DFT results

A surface O atom (bonded to H and 3 In; 0.1 Å above the adsorbate-free surface's top heavy atom) beside reacted H2O2 (split into HO2 (on In) and H (on O)) on clean In$_2$O$_3$(111) (bixbyite, space group Ia-3) (adsorbate coverage of 0.56 per nm²) was studied in r2SCAN+rVV10 (remark: other products may be lower), where its bond length O-H equals 0.96 Å, its shortest bond length O-In equals 2.31 Å and its longest bond length O-In equals 2.35 Å. Within r²SCAN, a Ga atom (bonded to 4 O; to 5 O without the defect; 2.53 Å from the defect) at an O vacancy (charge 0; the missing O was bonded to 2 Ga and 2 Zn; nearest metals Zn at 1.6 Å, Zn at 1.6 Å, Ga at 1.9 Å, Ga at 2.5 Å and Ga at 3.5 Å) in amorphous oxide of Ga and Zn in the atomic ratio 2:1 (remark: not checked against measurements; a learned potential made the glass; with the core hole its sign may differ) is found to have an initial-state Ga 1s binding-energy shift (relative to its element's mean in the defect-free film) of 0.27 eV and an initial-state Ga 1s binding-energy shift (relative to the same atom without the defect) of 0.06 eV. Al on the W site at the (114)[1$\bar{1}$0] symmetric tilt grain boundary in C11b WSi$_2$ (1 solute atom per 0.82 nm²) was studied in r²SCAN (remark: not checked against measurements), where its free-surface segregation energy from a substitutional site in bulk WSi2 (negative if bound) (solute at its most stable site on either fracture surface) equals -3.55 eV. N on Si's site with added H near the interface of nitrided SiO2 on Si(001) (Si side of interface 1, d = 2.6 Å) was studied in TASK (remark: one site in one model; the passivant doesn't stay bonded at the defect; includes a wider rearrangement of the stack; the same calculation in HSE06 missed its lab check), where its transition level above valence band of Si (+1/0) equals 0.14 eV and its transition level above valence band of Si (0/-1) equals 0.76 eV. Mercury replacing silicon in zincblende Si$_{0.5}$Ge$_{0.5}$ (an ordered alloy, charge +1, spin 3/2, about Td symmetry, nucleus: Si with 4 Ge at 2.40 Å, 6.8 Å from the atom with the most spin, mean of 12 alike, the higher in isotropic coupling's size of 2 such) was studied in DD-PBE0 on HSE06 geometries (remark: the ground state is unsure; probably depends on the cell's size; sensitive to the k-mesh), where its net spin on the atom (in its Voronoi cell) equals 0.003 electrons. Within r2SCAN+rVV10, an α-In$_2$Se$_3$-type monolayer of AlInS$_2$Se with S-Al-Se-In-S stacking from the bottom (polar structure (tetrahedral metal below), homogeneous polarization reversal with the lattice held fixed) (remark: not checked against measurements) is found to have a switching barrier (from the polar form) of 186.82 meV per 5-atom cell and a switching barrier (back from the reversed form) of 38.10 meV per 5-atom cell. Within GGA-PBEsol, the band of the bend of SiH bonded to three Si (12 modes per cell) at the reacting site before the step Si-H* + Ru(EtCp)(dmpd) → Si-Ru(EtCp)* + Hdmpd (dmpd = 2,4-dimethylpentadienyl) on H–Si(100)(2×1) with one Si–H bond per dimer atom (1.2 nm² supercell) (remark: not checked against measurements; rough, from few k-points) is found to have an infrared intensity (per cell, summed over both in-plane directions) of 3500 km/mol. Within r2SCAN-D4//ωB97X-D3(BJ), the gas-phase dissociative electron attachment e⁻ + ScH(NEtMe)2 → Sc(NEtMe)2 + H⁻ (remark: not checked against measurements) is found to have a thermochemical threshold energy at 0 K of 2.39 eV. Within r2SCAN with half a core hole, an O atom (neighbours Ga at 1.86 Å (which has 4 O), Zn at 2.06 Å (4 O), In at 2.12 Å (6 O), In at 2.23 Å (6 O)) in a-In–Ga–Zn–O with cation ratio In:Ga:Zn = 1:1:2 (undefected host, quenched structure no. 5, broadening width 1 eV, energies corrected to reproduce the experimental peak in ZnO) (remark: such values missed their lab check; a learned potential made the glass) is found to have an onset of the O K-edge absorption (where the cross-section reaches 0.25 Mb) of 532.55 eV, a centroid of the O K-edge absorption (over 528 to 548 eV) of 538.85 eV, a peak energy of the O K-edge absorption (1st of 2 peaks) of 535.0 eV and a peak energy of the O K-edge absorption (2nd of 2 peaks) of 537.9 eV. Within LAK on r2SCAN geometries, AlSb:C (F-43m, [C] = 1.1×10²¹ cm⁻³, 6.25% of the Sb sublattice) (non-SOC calculation, ordered array of charge-neutral dopants, undoped r2SCAN+rVV10 cell parameters) (remark: not checked against measurements) is found to have a band velocity relative to the undoped band's (corrected for the array's band folding, at the Fermi surface) of 0.98, a spectral weight kept by the unfolded band (at the Fermi surface) of 80 %, a share of the band on C (at the Fermi surface) of 0.7 % and a share of the band on the replaced atom before doping (at the Fermi surface) of 5.3 %. the reaction [Si(OH)$_3$–OB(OH)$_3$]⁻(aq) + H$_2$PO$_4$⁻(aq) (Si–O cleavage, borosilicate glass cluster model) (associative pathway, 3 additional explicit waters, etchant concentration 1 mol/L) was studied in ωB97M-V/C-PCM//B3LYP-D4 (remark: this method missed its lab check; continuum solvation is poor at so high a charge), where its Gibbs energy barrier at 25 °C (largest rise from the reactants or any minimum reached first) equals 59.3 kJ/mol and its log10 of the Eyring rate per bond in s⁻¹ (25 °C, 1 mol/L of etchant) equals 2.4. an added Zn atom in a-Y$_2$O$_3$ (charge state +1, E$_F$ at midgap, averaged over the lowest-energy site of each cell) was studied in r2SCAN+rVV10 on r2SCAN geometries (remark: not checked against measurements; a learned potential made the glass; the glass settled further in some cells), where its solution energy (against bulk Zn) equals 0.09 eV and its solution energy (against a free Zn atom) equals -1.60 eV. Within PBEsol (partly with r2SCAN force constants) + T-matrix and Boltzmann transport, copper replacing silicon in 3C-SiC [F$\bar{4}$3m, #216] (charge state -1, 2 unpaired electrons, free-carrier scattering neglected, defect concentration 1 × 10²⁰ cm⁻³) (remark: the same calculation in r2SCAN missed its lab check on dopants that give free carriers; the defect's scattering is probably a little low; leaves out scattering by the defect's spin or reorientation; may not be converged in the phonon mesh; rough, as its electronic state depends on the k-points; sensitive to a small gap between the defect's levels) is found to have a lattice thermal conductivity at 300 K (with only the defect's force-constant change) of 114 W/(m K). Within r2SCAN+rVV10, the reaction Si-C + H2 → Si-H + H-C of one molecule with one Si-C bond in non-crystalline SiCN hydrogenated to 21 at.% H (cell formula Si$_{46}$N$_{32}$C$_{26}$H$_{28}$) (transition state of attack on Si (linked to 2 N, 2 C) with C leaving (linked to 1 H, 3 Si, at 97°/112°/127° to the bond), for one representative linkage of 1.91 Å) (remark: the glass is a bond-switching model; other bonds change too) is found to have an imaginary wavenumber with the rest of the glass held still of 870 cm-1, a distance from the attacked Si to the leaving C of 2.24 Å, a distance from the attacked Si to the molecule's attacking H of 1.65 Å, a distance from the molecule's attacking H to the transferred H of 1.16 Å and a distance from the leaving C to the transferred H of 1.26 Å. H diffusion along the Σ5 (001) twist grain boundary in fcc Rh was studied in GGA-PBEsol (remark: the same calculation in r2SCAN missed its lab check), where its segregation energy from its most stable site in bulk Rh (negative if bound) equals -0.22 eV. interstitial O near the interface of Al2O3 on Ga-terminated GaAs(001) (1.0 Å into the amorphous Al2O3 from interface 2, the lower cation-terminated (001) face of GaAs against Al2O3, bonded to 1 Al + 2 Ga at charge +2, bonded to 1 Al + 2 Ga at charge -2, Fermi level at the VBM of GaAs, against O2 molecules) was studied in HSE (remark: one site in one model; includes a wider rearrangement of the stack; the defect moves or rebonds away from this site; not converged with the cell's size; not checked against measurements), where its formation energy (charge 0) equals -1.68 eV.